HSE06-D3(BJ)//r2SCAN+rVV10 predicts that the etch step (*O)Si(OH)3 + H2O(g) → *OH + Si(OH)4(g) (H2O breaking the last Si-O back bond, with a neighbouring group of the surface as the proton's relay; once the site has reacted with 1 H2O) on α-quartz SiO2(0001) slab at a geminal hydroxyl coverage of 9.7 OH/nm² (in-plane cell area of 1.44 nm²) (remark: not checked against measurements) has a pre-reaction adsorption energy (negative = favorable) of -0.64 eV, a reaction energy ΔEr (free reactants → free products) of 0.85 eV, a final-state energy relative to the separated reactants (products still adsorbed) of -0.20 eV and an energy required to desorb the volatile reaction product of 1.05 eV.
r2SCAN+rVV10//rev-vdW-DF2 gives the reaction Ru(OH)* → RuO* + H* on Ru/Si-terminated CsCl-type RuSi(110) (remark: the same calculation in rev-vdW-DF2 missed its lab check) a forward activation barrier from the adsorbed reactant of 1.59 eV.
hybrid DFT (HSE06) gives the vacancy-C pair (Vac_O–C_O) in α-Al2O3 [R-3c, #167] (charge -1, spin 1/2, about C1 symmetry, nucleus: Al with 5 O at 1.85 to 1.99 Å, 3.27 Å from the atom with the most spin) a ²⁷Al nuclear quadrupole coupling constant (NQCC) of 6.15 MHz, a quadrupole asymmetry parameter of 0.23, a spin density integrated over the atom's Voronoi cell of 0.187 electrons, an atomic s spin population ρs (PAW sphere) of 0.022 electrons, a site-projected net spin of p character (PAW sphere) of 0.027 electrons and a d contribution to the site's PAW-sphere spin magnetisation of 0.007 electrons.
r2SCAN + a Boltzmann size-effect model predicts that Nb3Be2 [P4/mbm] ((001) top surface, current in that plane and perpendicular to [100], single crystal with fully diffuse surfaces) (remark: not checked against measurements; its bulk resistivity comes from a calculation that missed its lab check) has a line resistivity at 295 K (5 nm CD, aspect ratio 1) of 72.0 μΩ-cm, a line resistivity at 295 K (10 nm CD, aspect ratio 1) of 59.4 μΩ-cm and a line resistivity at 295 K (20 nm CD, aspect ratio 1) of 53.4 μΩ-cm.
PBE0-D3(BJ)//ωB97X-D3(BJ) gives electron ionization of gaseous IrBr(CO)3 with neutral loss of IrBr(CO)2 to leave CO⁺ and 2 free electrons (remark: not checked against measurements) a thermodynamic threshold energy at 0 K of 15.60 eV.
HSE06+rVV10 on r2SCAN+rVV10 geometries predicts that one Hf atom on free-standing monolayer 1H-WS2 with one W vacancy (where it lands, in a periodic sheet of 80 atoms) has an ε_HOMO relative to E_vac on the atom's side of -6.06 eV and a bottom empty electronic level, measured from the vacuum level on the side where the atom sits of -5.50 eV.
r2SCAN+rVV10 gives the band of the antisymmetric deformation of SiH3 bonded to Si (2 modes per cell) at the reacting site after the step SiH4(g) → SiH3* + H* (at an atom of a step's edge and the lower terrace's nearest (bare Si and bare C); with very narrow terraces) on otherwise H-covered 4H-SiC(000-1) with bilayer steps (simulation cell of 2.6 nm²) (remark: not checked against measurements; the product may have lower forms) an integrated IR absorption intensity per cell, polarised along the surface normal of 8.4 km/mol.
B3LYP-D4/C-PCM gives the first transition state in the aqueous cleavage of the Si-H bond of Si(OSiH3)3-H (a cluster model of silicon's native oxide) by F⁻ with NH4⁺ (3 further explicit waters, etchant at 1 mol/L, its parts already together, associative path; at this point: Si-F forms) a d(Si–H) for the bond to the leaving group of 1.462 Å, an abs(ν_imag) of 78 cm⁻¹, a r(Si–F, forming) of 2.243 Å and an entering group–reaction centre–leaving group angle of 77 deg.
DFT (r2SCAN) gives Hf on In's site next to interstitial O in InGaZnO4 [P2/m] (Ga and Zn ordered in rows, charge +1, on the In site with 6 O at 2.17 to 2.23 Å and the O site with 1 Ga at 1.94 Å and 3 In at 2.21 to 2.23 Å, atom: Hf with 7 O at 2.07 to 2.35 Å, part of the defect) a ground-state q_Bader(Hf) of 2.65 e.
PBEsol + Boltzmann transport gives α-Ti (remark: the lattice has imaginary phonons at 295 K in one or more functionals; the mean free path is too short for Boltzmann transport to be reliable) an electron-phonon resistivity at 373 K along [100] of 61.9 μΩ-cm, a phonon-limited electrical resistivity along c at 373 K of 59.7 μΩ-cm and a phonon-limited electrical resistivity at 373 K, averaged over directions of 61.1 μΩ-cm.
RPBE//r2SCAN+rVV10 predicts that the ligand transfer O* + NbCl5 → O-NbCl4* + Cl*, which hands Cl to a top Hf atom (originally bonded to 6 O) on clean (-111)-oriented slab of monoclinic HfO2 (cell area 1.31 nm²) (remark: not checked against measurements; a higher saddle may lie on the way) has an activation energy from the adsorbed state of 0.32 eV, a TS energy relative to separated reactants of -0.77 eV and a reverse barrier of 0.27 eV.
harmonic transition-state theory on RPBE//rev-vdW-DF2 gives the step in which adsorbed BH3 and adsorbed Cl react to give adsorbed BH2 and adsorbed HCl on Rh(111) (remark: probably too high; only an estimate, as no saddle converged) a log10 of the forward rate constant in s⁻¹ at 200 °C, per site at unit coverages of 2.5, a log10 of the forward rate constant in s⁻¹ at 300 °C, per site at unit coverages of 4.8, a log10 of the forward rate constant in s⁻¹ at 400 °C, per site at unit coverages of 6.5 and a log10 of the site-normalized backward rate constant in s⁻¹ at unit coverages, 300 °C of 11.9.